Simulation summary

compound	symmetry	theory	result
double perovskite Mn2NdBaO6	-	r2SCAN+U	unscreened free-carrier plasma energy ħω_p 3.53 eV; total solar absorptance of an opaque surface 69 %; light transmittance τv of a 10 nm layer 78 %; spectral width of the indefinite-permittivity range 0.00 eV; mean imaginary dielectric constant ε₂ due to interband transitions at wavelengths of 800 to 2500 nm 2.8
Sr3IO6	R-3	r2SCAN	formation energy from the elements -2.12 eV atom⁻¹
C12H7Cl4NO2S	P-1	r2SCAN+rVV10	n(C 2p) per atom summed over filled states 2.7; DOS-weighted average of E − E_VBM over occupied C 2p states -5.05 eV; n(H 1s) per atom summed over filled states 0.6; DOS-weighted average of E − E_VBM over occupied H 1s states -6.25 eV; n(O 2p) per atom summed over filled states 4.8; DOS-weighted average of E − E_VBM over occupied O 2p states -3.90 eV
Fe3Rh	Fm-3m	r2SCAN	interband ε2 at 3 eV 16; interband ε2 at 5 eV 7.0
AlNi6La2	P-3m1	r2SCAN	stiffness coefficient c11 173 GPa; stiffness coefficient c12 84.0 GPa; stiffness coefficient c13 73.8 GPa; stiffness coefficient c33 173 GPa; stiffness coefficient c44 35.9 GPa; stiffness coefficient c14 9.9 GPa
PuCe3K3O8	R-3m	r2SCAN+U	minimum plutonium–oxygen bond distance d_min 2.25 Å; minimum cerium–oxygen bond distance d_min 2.40 Å; minimum potassium–oxygen bond distance d_min 2.86 Å
GaPt2ScLa	I-4m2	r2SCAN	average Bader charge of La 1.63 e; average Bader charge of Sc 1.57 e; average Bader charge of Pt -1.63 e; average Bader charge of Ga 0.07 e
(N2H5)2(C6O4Cl2)	P21/c	r2SCAN+rVV10	VB1–VB2 splitting 0.00 eV
CeNiRu2B2	Cmmm	r2SCAN	interband ε2 at 0.5 eV 24; interband ε2 at 0.75 eV 30; interband ε2 at 1 eV 34; interband ε2 at 1.25 eV 36; interband ε2 at 1.5 eV 35; interband ε2 at 2 eV 26
C4H10CdN6OS2	P2/c	r2SCAN+rVV10	formation energy from the elements -0.24 eV atom⁻¹
Sc2MoRh9	P4/mmm	r2SCAN	n(Sc 3d) per atom summed over filled states 1.8; occupied Sc 3d band center relative to the Fermi level -2.45 eV; n(Mo 4d) per atom summed over filled states 5.0; occupied Mo 4d band center relative to the Fermi level -3.35 eV; n(Rh 4d) per atom summed over filled states 8.2; occupied Rh 4d band center relative to the Fermi level -2.72 eV
Sn5Li13	P-3m1	r2SCAN	compression modulus 31 GPa